Ca3HgO4 (space group Pmmn) was studied in r²SCAN+rVV10 (remark: with spin-orbit coupling), where its energy above competing phases equals 165 meV/atom.